First-principles data

Crystal	System	Method	Remark	κph at T = 200 K [W/(m·K)]	κph at T = 400 K [W/(m·K)]	κph at T = 600 K [W/(m·K)]
ZnO (zinc(II) oxide)	C substitutional on O (C_{O}), q = +4, C relaxed off-site to a vacancy–interstitial-like geometry, no electron–phonon scattering, defect density 1e20 cm⁻³, isotropic average	r²SCAN + T-matrix and Boltzmann transport	this method missed its lab check on dopants that give free carriers; the defect's scattering is probably a little low; rough, as an atom is too loosely held to be harmonic	16.1	11.6	8.99
AlN (aluminum nitride)	Ir substitutional on Al (Ir_{Al}), charge state -1, 3 unpaired electrons, free-carrier scattering neglected, defect concentration 1 × 10²⁰ cm⁻³, directionally averaged	r²SCAN + T-matrix and Boltzmann transport	this method missed its lab check on dopants that give free carriers; the defect's scattering is probably a little low; leaves out scattering by the defect's spin or reorientation	134	94.7	71.5
GaSb (gallium antimonide)	N substitutional on Sb (N_{Sb}), with 1 × 10²⁰ cm⁻³ of charge-neutral defects	PBEsol (partly with r²SCAN force constants) + T-matrix and Boltzmann transport	the same calculation in r2SCAN missed its lab check; the host's gap nearly or wholly closes in this functional; sensitive to a small gap between the defect's levels	26.8	14.4	9.42